First-principles data

Task: estimate the r²SCAN+rVV10 result for Y3SbO7 (Amm2).
Answer: average volume per atom 13.2 Å³ per atom

Q: What does r2SCAN give for Nb3MnC (P4/nmm)?
A: The average volume per atom is 14.7 Å³ per atom.